DFT results

With PET-OMat-S (machine-learned potential), we obtain for Ir5CoNi2 (I4/mmm) a ΔHf of 0.1 eV atom⁻¹.
With r2SCAN, we obtain for Ti2NbNi3 (Amm2, No. 38) (remark: doubtful: it includes the strain energy of another functional's geometry) a ΔHf of 0.0 eV atom⁻¹.
With r2SCAN, we obtain for YPd (Cmcm, No. 63) a ΔHf of -0.9 eV atom⁻¹. When YPd (phase not stated) is measured, the formation enthalpy is -190 kJ/mol (298 K, high temperature calorimetry).
With SCAN, we obtain for HgZn7S6Se2 (P3m1, No. 156) a ΔHf of -0.8 eV atom⁻¹.
With LAK, we obtain for Ti2SnS3Se3 (P3m1, No. 156) (remark: doubtful: it includes the strain energy of another functional's geometry) a ΔHf of -1.0 eV atom⁻¹.
With MACE-MPA-0 (machine-learned potential), we obtain for TaWNbC3 (P3m1, No. 156) a ΔHf of -0.3 eV atom⁻¹.
With rev-vdW-DF2, we obtain for Bi4Sn3O12 (I4/mmm) a ΔHf of -1.5 eV atom⁻¹.
Calculations on MgAlB4 (P6/mmm, No. 191) with RPA@r²SCAN yield a ΔHf of -0.2 eV atom⁻¹.
Calculations on Mo3Al4 (I4/mmm, No. 139) with PET-OMAD-S (machine-learned potential) yield a ΔHf of -0.2 eV atom⁻¹.
With r²SCAN+D3(BJ), we obtain for Bi5SbS4Te5 (P3m1, No. 156) a ΔHf of -0.3 eV atom⁻¹.
With vdW-DF2, we obtain for SnTiSe4 (P-42c, No. 112) (remark: doubtful: it includes the strain energy of another functional's geometry) a ΔHf of -0.6 eV atom⁻¹.
Calculations on NaLaTi2O6 (R3) with optB88-vdW yield a ΔHf of -3.4 eV atom⁻¹.
With N12, we obtain for AgCuIn2S4 (I-42m, No. 121) a ΔHf of -0.4 eV atom⁻¹.
Calculations on Co4PtNi (P-6m2, No. 187) with MACE-MPA-0 (machine-learned potential) yield a ΔHf of 0.0 eV atom⁻¹.
With SevenNet-0+D3(BJ) (machine-learned potential), we obtain for titanium dioxide (TiO2) (P6_222, No. 180) (P6222 starting geometry) a ΔHf of -3.0 eV atom⁻¹. As measured, TiO2 (phase not stated) has a formation enthalpy of -918 kJ/mol (298 K).
With HSE06, we obtain for Ag3AuZn (C2/c) a ΔHf of -0.1 eV atom⁻¹.
With PBEsol, we obtain for Ta4V2Ge5 (Ibam) a ΔHf of -0.4 eV atom⁻¹.
With r2SCAN, we obtain for Mg2Sn4CN (P-3m1) a ΔHf of 0.5 eV atom⁻¹.
Calculations on Ga3B5N5As3 (P3m1, No. 156) with SevenNet-l3i5 (machine-learned potential) (remark: doubtful: it includes the strain energy of another functional's geometry) yield a ΔHf of 0.1 eV atom⁻¹.
Calculations on Zn5In2Se8 (I-4m2) with HSE06 yield a ΔHf of -0.8 eV atom⁻¹.
Calculations on Ca2FeMoO6 (Fm-3m) with mBEEF yield a ΔHf of -2.5 eV atom⁻¹.
Calculations on MoCoNiSi6 (Imm2, No. 44) with LDA (remark: doubtful: it includes the strain energy of another functional's geometry) yield a ΔHf of -0.3 eV atom⁻¹.
Calculations on Fe7Rh3PdNi3 (P4mm, No. 99) with PET-OMat-S (machine-learned potential) yield a ΔHf of 0.0 eV atom⁻¹.
Calculations on scandium oxide (Sc2O3) (Pbcn, No. 60) with SevenNet-0 (machine-learned potential) yield a ΔHf of -3.5 eV atom⁻¹. Measurements on Sc2O3 (C-type, Ia-3) find a formation enthalpy of -1906 kJ/mol.